Computed values

rev-vdW-DF2 run on PbZnNCl [P3m1], +3% biaxial strain parallel to (0001) finished: average volume per atom = 23.8 Å³ per atom
DFT-PBE run on Pb2SnTiO6 [P4mm] finished: θD^el = 268.1 K
DFT-PBE run on BaSrHf2O6 [P4/mmm], +1.6% biaxial strain in the (001) plane finished: unit-cell parameter a = 4.252 angstrom, lattice parameter c = 8.311 angstrom, volumetric mass density = 7.493 g/cm^3, mean distance to the closest neighbouring atom = 2.271 angstrom, shortest O nearest-neighbour distance = 2.053 angstrom, longest O–X distance (X = first-shell neighbor) = 2.126 angstrom
DFT-r2SCAN run on VFe3N [P4/mmm], -1.5% biaxial strain parallel to (110) (remark: doubtful) finished: density of states within about 0.2 eV of the Fermi energy = 0.880 states/eV per atom, spin polarization around the Fermi energy = -53.03 %, maximum spin magnetic moment on a single atom = 2.742 μB
HSE06@PBE run on Cs2SiF6 [Fm-3m], at a pressure of 5 GPa finished: theoretical smallest direct gap = 10.40 eV
DFT-PBEsol run on ordered CoNiSi0.5Ge0.5 [Pm] finished: density of states within about 0.4 eV of the Fermi energy = 0.749 states/eV per atom
GFN1-xTB (tight binding) run on ordered Ge0.2Si0.8C [R3m] finished: average volume per atom = 11.5 Å³ per atom
PBE+SOC run on LT-TiPtGe, (001)-plane biaxial strain: +1.6%, cell clamped out of plane (remark: doubtful) finished: effective mass of electrons = 0.53 m_0